Zn4S2SeTe [Pm], -1.6% biaxial strain in the (001) plane by DFT-r2SCAN -> m<sub>h</sub>* (harmonic average over directions) 0.334 mₑ, E<sub>strained</sub> − E<sub>unstrained</sub> 4.442 meV per atom, average in-plane normal stress (+ tensile, − compressive) -1.999 GPa
WGeO<sub>4</sub> [Pnna, orthorhombic], biaxially strained by +2% in the (001) plane by DFT-r2SCAN -> m<sub>h</sub>* (harmonic average over directions) 2.461 mₑ, E<sub>strained</sub> − E<sub>unstrained</sub> 5.663 meV per atom, average in-plane normal stress (+ tensile, − compressive) 3.660 GPa